Computed values

When monoclinic RbTlP in C2/m is calculated with DFT (PBEsol), the average volume per atom is 29.2 Å³/atom.